{"compound": "YScIn2N4", "space_group": "P2/m", "system": "(001) biaxial strain, ε = +2.4%", "method": "r²SCAN0", "calculated lowest direct bandgap [eV]": 3.754}
{"compound": "ZrRuPdGa", "space_group": "I-4m2", "method": "DFT-r2SCAN", "unit cell dimension a [Å]": 4.240, "unit-cell edge length c [Å]": 7.042, "D_calc [g/cm³]": 9.666, "⟨d_NN⟩ [Å]": 2.756}
{"compound": "FeRu3Pt4", "space_group": "I4/mmm", "method": "DFT-r2SCAN", "remark": "not the ground state; doubtful: a missing or small moment may come from starting with too little spin, or none", "E_mix (ref. FePt and RuPt, both P4/mmm) [meV per atom]": -7.825}
{"compound": "Hf4PtPd", "space_group": "P4/mmm", "method": "DFT-PBEsol", "DOS within ~0.2 eV of E_F [states/eV per atom]": 0.532, "G_VRH [GPa]": 64.09, "modulus of elasticity (Hill average) [GPa]": 169.0, "single-crystal elastic constant C11 [GPa]": 247.0, "single-crystal elastic constant C12 [GPa]": 111.6, "single-crystal elastic constant C13 [GPa]": 129.8}